Calculated properties

With RPBE on rescaled r2SCAN geometries, we obtain for cleavage along a (111) plane doped with Bi at Cu sites in copper (No. 225) (Γ_Bi = 9.04 nm⁻² (1 per 2 primitive 2D cells), cell charge q = 0, cleaved between atomic planes spaced by 2.06 Å) (remark: the same calculation in r2SCAN missed its lab check; the guests by themselves already part the crystal) a change in the relaxed work of separation per Bi atom (its segregation energy from the crystal to the new surface, negative if it embrittles) of -1.20 eV and a relative change in the relaxed work of separation (from the pure crystal's) of -73.9 %.